formula	space group	case	theory	remark	result
Co-Pt-Al compound Co4PtAl5	P4/mmm, no. 123	-	SOGGA	-	density of states within about 0.4 eV of the Fermi level 0.431 states/eV per atom
nickel molybdenum oxide Ni2Mo3O8	P63mc, no. 186	Nb substituting for Mo, 1 in 6	PBEsol+DMFT	-	largest lasting moment of a d shell in the paramagnet 1.899 μB; largest instantaneous moment of a d shell 1.935 μB
La5P4Sb	C2/m, no. 12	-	DFT (PBEsol)	-	energy of formation -1.5 eV per atom
AsP5	-	sheet	TASK	-	computed widest gap near the Fermi level 1.425 eV; computed gap between filled and empty levels 1.425 eV
CuAl2-type iron digermanide	-	Ta substituting for Ge, 1 in 16	AM05	doubtful: it includes the strain energy of another functional's geometry	substitution energy 0.2 eV
Fr2ScAgCl6	Fm-3m	-	DFT (PBEsol)	-	hole mass (harmonic mean over directions) 0.856 m_e; shear modulus (Hill average) 11.13 GPa; Young's modulus (Hill average) 29.90 GPa; elastic constant C11 44.37 GPa; elastic constant C12 25.40 GPa
Ti3SiGe2	P63/mmc, no. 194	Mn substituting for Ti (next to 6 Ge), 1 in 18	hybrid DFT (HSE06)	-	density of states within about 0.4 eV of the Fermi level 0.255 states/eV per atom; spin polarisation near the Fermi level 6.43 %; net spin moment of the cell 3.136 μB; largest spin moment on one atom 3.771 μB
RbAlPH	P63mc	(11-20) surface, 9.9 Å film	HSE03	-	ionization potential 3.7 eV